crystal; case; method; remark; binding energy to the wall (positive if they attract) [eV]
Y_Hf–V_O complex at the 180° (100) domain wall in orthorhombic Pca2_1 Hf0.5Zr0.5O2; tetragonal distortion pattern reversed, polar layers aligned, cation layers alternating along c, charge state +1, defect pair at (0, 0, 0) and (0.25, -0.25, -0.25) in the nonpolar parent cell, 3-fold coordinated O site, wall area 51 Å² per pair; r2SCAN on r2SCAN+rVV10 geometries; "not checked against measurements; the defect changes its form as the wall passes; a layer can be half reversed, so the wall's places are only nominal; a lower state, in which the wall leaves or distant rows reverse, isn't counted; the wall slides freely from some places; the wall is held partway through a step, so it depends on the defects' spacing; uncorrected for its images' field, which can attract the wall"; 0.959